At the HSE06-D3(BJ)//r2SCAN+rVV10 level, the reaction O-InMe(dmp)* + H2O → O-In(OH)(dmp)* + CH4 (co-reactant's ligand exchange; following O-H* + InMe2(dmp) → O-InMe(dmp)* + CH4; the grafted In is bonded to one O of the surface; dmp = 3-dimethylaminopropyl) on α-cristobalite SiO2(101) with 4.9 single silanols per nm² (1.63 nm² cell) shows a computed thin-slab band gap including surface states before the reaction of 5.44 eV, a highest occupied level of the slab relative to the vacuum level before the reaction of -6.30 eV, a vacuum-referenced LUMO level of the slab prior to the reaction of -0.86 eV, a computed gap between the highest occupied and lowest unoccupied levels of the thin slab at the transition state (surface states included) of 5.51 eV, a computed thin-slab band gap with surface states for the product surface after any gaseous product has desorbed of 5.87 eV and an E_HOMO (slab, vs. vacuum, after reaction, any gas product removed) of -6.68 eV.
At the HSE06-D3(BJ)//r2SCAN+rVV10 level, the reaction Si-H* + InMe3 → Si-InMe2* + CH4 (ligand exchange on a hydrogen-ended surface) on silicon (110) surface with one Si–H bond per top-layer atom (1.25 nm² surface cell) (remark: its k-points omit Γ, so the gap may be too wide) shows a computed thin-slab band gap including surface states before the reaction of 2.51 eV, a highest occupied level of the slab relative to the vacuum level before the reaction of -5.54 eV, a vacuum-referenced LUMO level of the slab prior to the reaction of -3.03 eV, a computed gap between the highest occupied and lowest unoccupied levels of the thin slab at the transition state (surface states included) of 2.41 eV, a computed thin-slab band gap with surface states for the product surface after any gaseous product has desorbed of 2.46 eV and an E_HOMO (slab, vs. vacuum, after reaction, any gas product removed) of -5.42 eV.
At the HSE06-D3(BJ)//r2SCAN+rVV10 level, the etch step HCl(g) → Cl (on 1 Ga) + H (on 1 As) (HCl splitting its H-Cl bond, starting over Ga and As) on clean GaAs(110) (1.35 nm² supercell) (remark: for a side route, as the step probably has no barrier; its k-points omit Γ, so the gap may be too wide) shows a computed gap between the highest occupied and lowest unoccupied levels of the thin slab at the TS, including surface states of 2.04 eV.
According to HSE06-D3(BJ)//r2SCAN+rVV10, the etch step (*Si)GeCl3 → *SiCl + GeCl2(g) (GeCl2 leaving; once the site has reacted with 2 HCl) on dimerized Si0.5Ge0.5(100)-(2×1) with all dimer atoms singly capped by chlorine (Ge center with initial d(Ge–Cl) = 2.15, 2.15, 2.15 Å and d(Ge–Si) = 2.43 Å, breaking both the 2.15 and 2.43 Å bonds, cell area 1.22 nm²) (remark: includes the strain of a crowded layer; its k-points omit Γ, so the gap may be too wide; may include the relief of strain in an etched pit; one random arrangement of the alloy) has a computed electronic band gap of the thin slab model at the end of the step, including surface states, with any evolved gas removed of 2.02 eV, a highest occupied eigenvalue of the reacted slab, referenced to the vacuum level, with no gas-phase products present of -6.53 eV and a position of the slab's lowest empty electronic level after the step and loss of any gaseous product (vacuum level set to zero) of -4.51 eV.
According to r2SCAN+rVV10, the etch step (*O)SiF3 + HF(g) → *OH + SiF4(g) (HF breaking the last Si-O back bond, with a neighbouring group of the surface as the proton's relay; once the site has reacted with 2 HF; the site also has a dative bond to *NH2) on Si2N2O (amorphous, surface groups per nm²: 1.7 NH2, 3.4 OH, 3.4 NH) (at the Si initially bonded to F at 1.64, 1.64 and 1.67 Å, N at 1.74 Å and O at 1.77 Å, breaking its 1.77 Å bond, 1.18 nm² cell) (remark: one patch of a glass that a learned potential made; one site of one small amorphous model; the reference surface relaxed to a lower form; the surface is metastable, as it has a lower form) has a computed band gap of the thin slab before the reaction step, including surface states of 4.46 eV.
At the HSE06-D3(BJ)//r2SCAN+rVV10 level, the reaction O-H* + Si3H8 → O-SiH2(SiH3)* + SiH4 (first ligand exchange) on monoclinic HfO2(-111) bearing 2.3 terminal OH and 2.3 bridging OH per nm² (hydroxylated) (1.31 nm² surface cell) shows a computed thin-slab band gap including surface states before the reaction of 5.93 eV, a highest occupied level of the slab relative to the vacuum level before the reaction of -7.75 eV, a vacuum-referenced LUMO level of the slab prior to the reaction of -1.82 eV, a computed gap between the highest occupied and lowest unoccupied levels of the thin slab at the transition state (surface states included) of 3.59 eV, a computed thin-slab band gap with surface states for the product surface after any gaseous product has desorbed of 5.90 eV and an E_HOMO (slab, vs. vacuum, after reaction, any gas product removed) of -7.56 eV.
At the HSE06-D3(BJ)//r2SCAN+rVV10 level, the etch step *Al + *NH + HF(g) + NH3(g) → *Al-F + *NH-H + NH3(g) (HF splitting its H-F bond over Al and NH, with NH3 as the proton's relay) on (10-10)-oriented AlN with one Al–OH bond per surface Al and one N–H bond per surface N (0.93 nm² supercell) (remark: the surface is metastable, as it has a lower form) shows a computed band gap of the thin slab before the reaction step, including surface states of 5.85 eV, a highest occupied level of the slab relative to the vacuum level before reaction of -7.55 eV and an E_LUMO − E_vac of the slab before reaction of -1.69 eV.
According to r2SCAN+rVV10, the etch step (*Ge)SiH(OH)2 + HF(g) → *GeH + SiHF(OH)2(g) (HF breaking the last Si-Ge back bond) on slab of Ge(111) whose top-layer atoms are each capped with one H (1.25 nm² supercell) (remark: its k-points omit Γ, so the gap may be too wide) has a computed band gap of the thin slab before the reaction step, including surface states of 1.48 eV, a computed gap between the highest occupied and lowest unoccupied levels of the thin slab at the TS, including surface states of 1.49 eV and a computed electronic band gap of the thin slab model at the end of the step, including surface states, with any evolved gas removed of 1.49 eV.